Simulation summary

tetragonal LaPdZnGa2 in I-4m2, #119, (100)-oriented surface, 8.7 Å thick film | DFT (r2SCAN) | calculated bandgap 0.00 eV
tetragonal AgInSn2 in P4/mmm, #123, (110)-oriented surface, 9.3 Å thick film | MS-B86bl | electronic density of states near the Fermi level (within about 0.2 eV) 0.428 states/eV per atom
hexagonal LaCo3Ga2 in P6/mmm, #191, Ga-site Zn, 1 out of 12 | DFT (r2SCAN) | electronic density of states near the Fermi level (within about 0.4 eV) 0.693 states/eV per atom | spin polarisation near the Fermi level -40.03 % | total spin moment ms of the cell 18.69 μB | highest spin moment of any atom 1.737 μB
La4YSe5 in I4/mmm, Cl substituting for Se (next to 6 La), 1 in 25 | MACE-MPA-0 (machine-learned potential) | ΔE_sub 0.69 eV
tetragonal ScHfTi2Sb2 in I4mm, #107, (100)-oriented surface, 9.9 Å thick film | DFT (r2SCAN) | workfunction 3.79 eV
monoclinic La4AgZn2Al in C2/m, #12 | DFT-PBEsol | ΔHf -0.27 eV per atom
triclinic Sb12P2Se14Te7 in P1, #1, closely spaced dopants | r2SCAN+D3(BJ) | d_min(P–P) 3.957 angstrom
tetragonal Zr2TiNi4Sb4 in I-42m, #121, neutral antisite Ti on the Ni sublattice, 33-atom supercell, elemental reference states | r2SCAN+rVV10 (remark: doubtful: it includes the strain energy of another functional's geometry) | ΔEf 0.52 eV